First-principles data

DFT-r2SCAN run on Ac2NOCl [P3m1, #156] finished: elastic stiffness c13 = 36.27 GPa, elastic stiffness c33 = 76.00 GPa, elastic stiffness c44 = 30.42 GPa, νH = 0.303, isotropic aggregate VP = 3.725 km/s, polycrystalline shear wave velocity = 1.980 km/s
DFT-PBEsol run on Ba2InO3Br [P4/nmm] finished: elastic stiffness c13 = 35.86 GPa, elastic stiffness c33 = 68.42 GPa, elastic stiffness c44 = 29.39 GPa, νH = 0.274, isotropic aggregate VP = 4.074 km/s, polycrystalline shear wave velocity = 2.274 km/s